First-principles data

According to DFT-r2SCAN, Rh (space group Fm-3m) (in shear on (111) along [-1-12], other stresses relaxed) has an interatomic distance of the Rh-Rh neighbours stretched most by the load at 17.5% strain in shear of 2.861 Å, an interatomic distance of the Rh-Rh neighbours stretched most by the load at 21% strain in shear of 2.911 Å and an interatomic distance of the Rh-Rh neighbours stretched most by the load at 24.5% strain in shear of 2.965 Å.